{"formula": "AgC₂Sc", "sg": "P4/nmm", "xc": "GGA-PBE", "calculated band-gap energy [eV]": 0.00}
{"formula": "Li₅OSb", "sg": "F4̄3m", "xc": "PBE+D3(BJ)", "calculated band-gap energy [eV]": 0.75}
{"formula": "BaCaZr2O6", "sg": "P4/mmm", "xc": "HSE06@PBE", "calculated band-gap energy [eV]": 5.13}
{"formula": "La-123 (La-123)", "case": "+3% uniaxial strain along [001]", "xc": "GGA-PBEsol", "calculated band-gap energy [eV]": 0.00}
{"formula": "KCdSb", "sg": "P4/nmm", "case": "+1.5% uniaxial strain along [110], other dimensions held", "xc": "WC", "calculated band-gap energy [eV]": 0.00}
{"formula": "ordered W₀.₅Mo₀.₅S₂", "case": "two-dimensional structure, +1% uniaxial strain in its plane, at right angles to a shortest lattice vector", "xc": "GGA-PBE", "calculated band-gap energy [eV]": 1.78}
{"formula": "tetragonal perovskite potassium niobate", "xc": "GW (G0W0@LDA)", "calculated band-gap energy [eV]": 2.95}
{"formula": "YReSi", "sg": "P4/nmm", "xc": "GGA-PBEsol", "calculated band-gap energy [eV]": 0.00}